| Crystal | System | Method | Remark | Energy of the reaction-path starting point relative to the neutral dangling bond and H₂ at infinite separation [eV] | Energy at the top of the minimum-energy path relative to the unreacted neutral dangling bond and isolated H₂ [eV] | Energy of the final state with respect to the neutral dangling bond plus free H₂ [eV] | Energy of the separated products relative to the separated reactants [eV] |
|---|---|---|---|---|---|---|---|
| threefold-coordinated C atom with one dangling bond and three Si neighbours, near the interface between SiO₂ and the polar (0001) and (000-1) faces of 4H-SiC (model no. 4) | 0.7 Å into the 4H-SiC from interface 2, the C face, (000-1), of 4H-SiC against SiO2, total charge 0, reaction: C• + H2 → C-H + H | r2SCAN | one path at one site in one model; the same calculation in HSE06 missed its lab check | 0.01 | 0.42 | 0.18 | 0.26 |